Calculated properties

Crystal & Symmetry & System & Theory & Remark & Result & expt. \\
\hline
rhombohedral Mo4Tl3O12 & No. 148 & - & r²SCAN+U & - & volume 18.3 Å³/atom & - \\
triclinic Pt4LiNa3As4S8 & No. 1 & - & r2SCAN & - & density-of-states mass of the electrons 1.40 mₑ; density-of-states mass of the holes 2.46 mₑ; mean hole mass in r2SCAN 1.07 mₑ; electrons' least distance to the next band, among the states near their edge 0.05 eV; electron mass in the lightest direction 0.44 mₑ; electron mass in the heaviest direction 1.06 mₑ & - \\
tetragonal Nb4O & No. 139 & - & r2SCAN & - & density 8.34 g/cm³; energy above competing phases 54 meV/atom; cohesive energy 6.55 eV/atom; states at Fermi level 0.60 per eV per atom & - \\
K3Sr2Ca2Bi3F20 & Cmmm & (131) surface & r2SCAN & - & surface energy 0.39 J/m2 & - \\
Lu2Si2O7 & P43212 & - & r2SCAN & - & density 6.70 g/cm³; energy above competing phases 9 meV/atom; cohesive energy 6.92 eV/atom & Lu2Si2O7 (thortveitite type, monoclinic, C2/m): density 6.23 g/cm³ \\
monoclinic Sb5Se5S2 & No. 12 & (001)-oriented surface & r²SCAN+rVV10 & - & surface energy 0.24 J/m2 & - \\
rhombohedral Th2SiTe2 & No. 166 & - & r²SCAN+rVV10 & - & volume 34.4 Å³/atom & - \\
cubic Al4Si12C15 & No. 217 & - & HSE06 & - & net magnetic moment 0.00 μB/atom & - \\
tetragonal Ta2O5 (tantala) & No. 141 & - & r2SCAN & - & net magnetic moment 0.00 μB/atom & - \\
orthorhombic NiB (nickel monoboride) & No. 62 & (001)-oriented surface, no spin & r2SCAN & - & work function 4.80 eV & - \\
rhombohedral MnHgTe3O12 & No. 148 & - & r²SCAN+U & - & formation energy -0.98 eV/atom & - \\
trigonal Ga2InF9 & No. 150 & - & r2SCAN & - & net magnetic moment 0.00 μB/atom & - \\
Cs2PtHfTe4 & P2/m & - & r2SCAN & - & net magnetic moment 0.00 μB/atom & - \\
triclinic BiGe7O15F & No. 1 & (-111)-oriented surface & r2SCAN & - & surface energy 0.67 J/m2 & - \\
monoclinic Al2Te3 (aluminium telluride) & No. 14 & - & r²SCAN+D4 & - & net magnetic moment 0.00 μB/atom & - \\
NaAgP6O16 & P1 & - & r²SCAN+rVV10 & - & density 3.17 g/cm³; energy above competing phases 14 meV/atom; cohesive energy 5.06 eV/atom & - \\
rhombohedral Zr (zirconium) & No. 166 & - & r2SCAN & - & density 6.43 g/cm³; energy above competing phases 43 meV/atom; cohesive energy 5.65 eV/atom; states at Fermi level 1.02 per eV per atom & Zr (P63/mmc): density 6.44 g/cm³ (298 K), cohesive energy 6.31 eV per atom (sublimation energy) \\
Ta7Nb6Te26 & R-3c & - & r²SCAN+D4 & - & density 7.58 g/cm³; states at Fermi level 0.287 per eV per atom & - \\
tetragonal ZrY6CaON7 & No. 123 & - & r²SCAN+rVV10 & - & volume 14.1 Å³/atom & - \\
FeTa2N3 & P63/mmc & - & r2SCAN & - & density 12.37 g/cm³; energy above competing phases 160 meV/atom; cohesive energy 6.74 eV/atom; states at Fermi level 0.14 per eV per atom & - \\
monoclinic ZnCuAgSiS4 & No. 14 & (120)-oriented surface & the study of adsorption in HSE06+D4 (starting from r²SCAN's structures) & - & adsorption energy of CO by HSE06+D4 -0.66 eV & - \\
Li13CuZr7N14 & P3 & - & r2SCAN & - & density 4.63 g/cm³; energy above competing phases 23 meV/atom; cohesive energy 5.01 eV/atom & - \\
orthorhombic Ti3B2O & No. 65 & - & r2SCAN & - & volume 10.2 Å³/atom & - \\
tetragonal B2AsP & No. 122 & (116)-oriented surface & r²SCAN+rVV10 & may be polar & surface energy 2.06 J/m2 & - \\
rhombohedral WPb3N4 & No. 160 & - & HSE06 & - & net magnetic moment 0.00 μB/atom & - \\
Sc2MgC & P63/mmc & - & r2SCAN & - & bulk modulus 68 GPa & - \\
monoclinic TcTl7P8O16F16 & No. 12 & - & r²SCAN+rVV10 & - & volume 16.1 Å³/atom & - \\
rhombohedral Y2La2CsTe5 & No. 166 & element: Cs & r²SCAN+rVV10 & - & binding energy of the loosest Cs atom 1.56 eV; volume that the loosest Cs atom takes up 1.1 Å³; change of the cell's net moment with one Cs atom removed 0.00 μB & - \\
cubic TaSnBaTlO6 & No. 216 & (311)-oriented surface & r2SCAN & may be polar & surface energy 1.15 J/m2 & - \\
FeB-type titanium monosilicide & - & (210)-oriented surface & r2SCAN & on (210), C next to Ti, H to Si and Ti & barrier to splitting gaseous CH4 in r2SCAN 1.08 eV; barrier to splitting adsorbed CH4 in r2SCAN 1.24 eV; transition-state energy for splitting CH4 in r2SCAN 1.08 eV; energy of CH4's fragments side by side in r2SCAN 0.81 eV & - \\
triclinic PdMg9Si10P20 & No. 1 & - & r2SCAN & - & bulk modulus 69 GPa & - \\
orthorhombic Si7C7H4 & No. 38 & (010)-oriented surface & r²SCAN+rVV10 & - & surface energy 0.17 J/m2 & - \\